r²SCAN predicts that a Zn atom (bonded to 4 O at 1.89 to 2.02 Å) (the lower in coupling of 2 such) in In-Ga-Zn oxide (amorphous, 2:3:1 metal atomic ratio) (defect-free, quenched sample 6) (remark: such values missed their lab check; a learned potential made the glass; the sign means little, as η is near 1) has a nuclear quadrupole coupling constant C_Q of ⁶⁷Zn of 14.7 MHz and an EFG tensor asymmetry of 0.93.